First-principles data

Crystal; Symmetry; System; Theory; Remark; Result
MgS; F-43m; -; PET-MAD-S 1.6 (machine-learned potential); -; "Voigt–Reuss–Hill shear modulus 20.69 GPa; Hill-averaged Young's modulus 55.45 GPa; c11 72.72 GPa; c12 50.51 GPa; c44 31.34 GPa; polycrystalline Poisson's ratio ν (Hill average) 0.340"
Sc4SSeTe4; No. 6; -; LAK; doubtful: it includes the strain energy of another functional's geometry; formation energy per atom -1.43 eV atom⁻¹
Ag5Li; No. 47; lattice fixed to that of Ag5Cu; DFT-r2SCAN; -; electronic density of states near the Fermi level (within about 0.2 eV) 0.251 states/eV per atom
CuAgBr2; No. 115; -; r2SCANh; doubtful: it includes the strain energy of another functional's geometry; ΔH_mix relative to CuBr (F-43m) and AgBr (F-43m) 6.871 meV atom⁻¹
NaLiIn2Te4; No. 82; [001], [100] shear strain component = +1.5%; DFT-r2SCAN; -; calculated E_gap 1.81 eV
GeSc4STe6; No. 164; -; r2SCAN+rVV10; -; formation energy per atom -1.24 eV atom⁻¹
SrAg2Se2; No. 139; -; MN15-L; -; m_e* 0.16 m_0
H; No. 139; -; HSE06+D3; doubtful: two programs disagree under rVV10; volume per atom 10.6 Å^3/atom
Al3GaN4; Cm; -; DFT-r2SCAN; -; "polycrystalline longitudinal sound velocity 9.690 km s⁻¹; polycrystalline shear wave velocity 5.622 km s⁻¹; Debye temperature (elastic) 844.2 K"
ZrTiV4; No. 216; -; DFT-PBEsol; -; "electronic density of states near the Fermi level (within about 0.2 eV) 1.989 states/eV per atom; Voigt–Reuss–Hill shear modulus 3.38 GPa; Hill-averaged Young's modulus 10.07 GPa; c11 155.1 GPa; c12 152.8 GPa; c44 6.78 GPa"
BaSe2S; P-421m; -3% uniaxial strain along [100], other dimensions held; DFT-r2SCAN; without LO-TO splitting; top zone-centre optical mode 370 1/cm
YSH; No. 187; ε_biax = -0.8% in the (11-20) plane; DFT-PBEsol; -; "energy difference ΔE with respect to the unstrained lattice 1.437 meV atom⁻¹; mean in-plane stress σ_∥ (positive = tensile) -1.886 GPa"
SrCu2Al3; No. 191; -; optB88-vdW; -; electronic density of states near the Fermi level (within about 0.2 eV) 0.317 states/eV per atom
Rh2Cd3In; Fmmm; -; DFT-PBEsol; -; volume per atom 20.4 Å^3/atom
2H-AgAlO2; -; -; DFT-PBEsol; -; formation energy per atom -2.06 eV atom⁻¹
InGa2Al3Sb6; No. 156; at a pressure of 4 GPa; HSEsol; -; calculated E_gap 1.01 eV